* NaIn2AlF6 [Fm-3m]: DFT-r2SCAN ρ_calc 4.57 g/cm3, E_coh 4.34 eV atom⁻¹